According to r²SCAN+rVV10, C13H19NO2 (space group Cc) has an electron mass 3° off the a-axis of 1.8 m_e and an electron mass 3° off the ab-plane normal of 5.0 m_e.

According to r²SCAN+rVV10, monoclinic TlRbGeOSe2 (space group C2/m, monoclinic) has an electron mass 15° off the a-axis of 0.51 m_e, an electron mass 15° off the ab-plane normal of 0.98 m_e and an electron effective mass along the b axis of 3.8 m_e.